LaMgTl [P-62m] by DFT (r2SCAN) → electric field gradient Vzz at La 10.4 ×10²¹ V/m², (Vxx − Vyy)/Vzz at the La site 0.70, modulus of the lanthanum nuclear quadrupole coupling e²Qq/h 51.9 MHz, highest nuclear quadrupole resonance frequency of lanthanum 10.5 MHz, electric field gradient Vzz at Mg -0.41 ×10²¹ V/m², (Vxx − Vyy)/Vzz at the Mg site 0.12
LiTlMnCl4 [P21/m, No. 11] by r2SCAN+U+rVV10 → formation energy relative to the convex hull 84 meV per atom, calculated density 4.09 g/cm3, formation enthalpy with spin-orbit coupling -1.538 eV/atom
TlSnAsSe3 [P21/m, No. 11] by r2SCAN+rVV10 → shortest As–Se bond length 2.57 Å, shortest Sn–Se bond length 2.75 Å, shortest Tl–Se bond length 3.18 Å
Rb2CuTe2 [C2/m, No. 12] by r2SCAN+rVV10 → shortest Cu–Te bond length 2.46 Å, shortest Rb–Cu bond length 3.68 Å, shortest Rb–Te bond length 3.68 Å